Calculated properties

crystal  space group  case  method  remark  hole mass (harmonic mean over directions) [m_e]
GaAl<sub>2</sub>B<sub>2</sub>N<sub>5</sub>  #8  [001] axis strained by +2%, remaining dimensions unchanged  GGA-PBEsol  doubtful  0.809